Calculated properties

## AuCsKPb3RbSn (space group Pc, monoclinic)
G0W0 with spin-orbit coupling results
calculated bandgap energy: 1.0 eV